## Cu4Li22O13 (space group C2/m, No. 12)
HSE06 results
calculated minimum direct energy gap: 3.29 eV